First-principles data

## aqueous [MoO3(C6H5O3)(H2O)]⁻, octahedral, singlet, ligand bound by 1 carbonyl O and 1 phenolic O; ligand, in any protonation state: maltolate
ωB97M-V/SMD//B3LYP-D4 with 12 explicit outer waters results
net IAO charge on the outer-sphere waters: -0.31 e

## w-GaN:Lu with Lu at 33.3% of cation sites, (0001) film, ε_xx = ε_yy = +2%, single SQS cell (Ga32Lu16N48)
r2SCAN meta-GGA results
remark: not checked against measurements
static dielectric tensor component ε_11 = ε_22 at constant strain (3 ∥ c): 11.09
c-axis static dielectric constant, strain-clamped: 14.49